formula	space group	system	method	remark	result
BaF$_2$ bulk phase	Fm-3m	etch reaction BaF2(s) + C2H6(g) → BaF(C2H5)(g) + HF(g)	rev-vdW-DF2//r2SCAN+rVV10	only r2SCAN+rVV10 has a lab check's verdict	overall energy of reaction per atom etched 6.56 eV
sinoite (disilicon dinitride oxide)	-	F$_{\mathrm{O}}$–F$_{\mathrm{O}}$ complex, charge -1, spin 1/2, about Cs symmetry, nucleus: N with 3 Si at 1.72 to 1.77 Å, 1.77 Å from the atom with the most spin, mean of 2 alike	r2SCAN on HSE06 geometries	this charge is never the stable one	¹⁴N nuclear quadrupole coupling constant -2.40 MHz; Voronoi spin population of the atom 0.040 electrons
Ru$_{65}$Ta$_{35}$ as a non-crystalline solid	-	quenched from the melt	PBEsol	a learned potential made the glass	minimum Ta–Ta nearest-neighbour separation 2.68 Å; shortest d(Ta–Ru) 2.39 Å; minimum Ru–Ru nearest-neighbour separation 2.34 Å
α-quartz silica	P3$_2$21, no. 154	Zr$_{\mathrm{Si}}$–Cu$_{\mathrm{i}}$ complex, charge 0, spin 1/2, about C1 symmetry, nucleus: Si with 4 O at 1.59 to 1.62 Å, 4.74 Å from the atom with the most spin	PBEsol on HSE06 geometries	this charge is never the stable one	Voronoi spin population of the atom 0.002 electrons
O at an interstitial site in amorphous In-Ga-Zn oxide (In:Ga:Zn = 2:1:1 at. ratio)	-	-	HISS	a learned potential made the glass; not checked against measurements, and a related check on crystals missed	site-to-site spread (1σ) in the (0/-2) defect level position above E$_v$ 0.16 eV
anatase titanium dioxide	-	Cr$_{\mathrm{Ti}}$ center, charge 0, spin 1, about C2v symmetry, nucleus: O with 2 Ti at 1.88 to 1.89 Å and 1 Cr at 2.06 Å, 2.06 Å from the atom with the most spin	r2SCAN on HSE06 geometries	in a test radical the isotropic part was over 25% off the all-electron value	¹⁷O isotropic hyperfine coupling constant -0.83 MHz; electron–nuclear dipolar coupling constant T for ¹⁷O (A∥ = A$_{iso}$ + 2T) -1.82 MHz
aluminum nitride	-	C$_{\mathrm{N}}$–O$_{\mathrm{N}}$ complex, charge -1, spin 1/2, about Cs symmetry, nucleus: Al with 4 N at 1.86 to 1.91 Å, 3.11 Å from the atom with the most spin, mean of 2 alike	HSE06	this charge is never the stable one	quadrupole coupling constant C$_Q$(²⁷Al) -3.37 MHz; asymmetry parameter of the electric-field-gradient (EFG) tensor 0.59; Voronoi spin population of the atom 0.011 electrons; integrated s spin density inside the atomic PAW sphere 0.003 electrons; PAW-sphere p spin population of the atom 0.003 electrons; d-orbital spin population in the atom's PAW sphere 0.001 electrons
diamond-cubic Ge	Fd-3m	B on Ge's site next to Bi on Ge's site, in its lowest form at each charge	r²SCAN	-	relaxation volume in charge state 0 -5.3 Å³; rate of change of formation energy with (001) in-plane biaxial tensile strain at charge 0 31 meV/%; rate of change of the formation energy with uniaxial-stress tensile strain along [110], q = 0, lowest value over orientations 8 meV/%; maximum ∂E$_{form}$/∂ε over orientations, uniaxial tension along [110] with lateral relaxation, charge state 0 22 meV/%